At the DFT-r2SCAN level, the neutral point defect P_As in a sheet of AsP5 (As-rich limit, 30-atom supercell) shows a formation enthalpy of -0.22 eV.

According to DFT-PBEsol, the neutral point defect Y_Pd in intermetallic YPdGa2 (Cmcm) (32-atom host supercell, chemical potentials taken from the elemental phases) has a formation enthalpy of 2.93 eV.

At the SOGGA level, a neutral H interstitial in Ti6RuCu5 (Cm) (36-atom cell, from the pure elements) (remark: doubtful: it includes the strain energy of another functional's geometry) shows a formation enthalpy of -0.83 eV.

According to DFT-r2SCAN, the neutral point defect V_Mo (next to 4 Al, 2 Cu and 8 Mo) in intermetallic Mo5CuAl2 (P-4m2) (32-atom host supercell, chemical potentials taken from the elemental phases) has a formation enthalpy of 2.21 eV.

According to PET-OMAD-S (machine-learned potential), the neutral point defect V_Hf in intermetallic Hf2IrAl3 (R-3m) (24-atom host supercell, chemical potentials taken from the elemental phases) has a formation enthalpy of 2.64 eV.

At the DFT-PBEsol level, the neutral point defect V_O in FeK2O6I (Fm-3m) (40-atom host supercell, chemical potentials taken from the elemental phases) (remark: not the ground state) shows a formation enthalpy of 0.78 eV.

At the SevenNet-0 (machine-learned potential) level, the neutral point defect V_O in anti-ThCr2Si2-type BiLa2O2 (25-atom host supercell, chemical potentials taken from the elemental phases) shows a formation enthalpy of 5.19 eV.

At the DFT-r2SCAN level, the neutral point defect Al_Ti in TiAl3N4 (titanium aluminum nitride) (I4/mmm) (40-atom host supercell, chemical potentials taken from the elemental phases) shows a formation enthalpy of -0.11 eV.

According to DFT (LDA), the neutral point defect Cr_As (next to 3 Cr and 6 Ti) in TiCrAs (titanium chromium arsenide) (P-62m) (27-atom host supercell, chemical potentials taken from the elemental phases) (remark: doubtful: it includes the strain energy of another functional's geometry) has a formation enthalpy of 3.39 eV.

At the r²SCAN+D3(BJ) level, a neutral Hf vacancy (site 3 of 3) in Hf5In3 (Cmmm) (32-atom cell, Hf-rich) shows a formation enthalpy of 1.92 eV.

At the PET-OMat-S (machine-learned potential) level, the neutral point defect N_i in La5Pb3S (lanthanum lead sulfide) (P63/mcm) (36-atom host supercell, chemical potentials taken from the elemental phases) shows a formation enthalpy of -1.03 eV.

According to DFT-r2SCAN, the neutral point defect V_Be in MgBe2P2 (magnesium beryllium phosphide) (P-3m1) (45-atom host supercell, chemical potentials taken from the elemental phases) has a formation enthalpy of 2.16 eV.

According to DFT-HSE06, the neutral point defect Pt_Au (site 2 of 2) in intermetallic PtAu2Zn (I-4m2) (32-atom host supercell, chemical potentials taken from the elemental phases) (remark: doubtful: it includes the strain energy of another functional's geometry) has a formation enthalpy of -0.16 eV.

According to PET-OMat-S (machine-learned potential), the neutral point defect V_Pt (site 1 of 2) in intermetallic Fe4Pt3Ni9 (Cmmm) (32-atom host supercell, chemical potentials taken from the elemental phases) has a formation enthalpy of 2.21 eV.

According to DFT-PBEsol, the neutral point defect V_Rh (14-fold site) in intermetallic Rh3In4 (R-3m) (Rh-rich limit, 28-atom supercell) has a formation enthalpy of 0.86 eV.

According to AM05, a neutral He interstitial in Sr3CaO4 (Pm-3m) (32-atom cell, from the pure elements) (remark: doubtful: it includes the strain energy of another functional's geometry) has a formation enthalpy of 1.23 eV.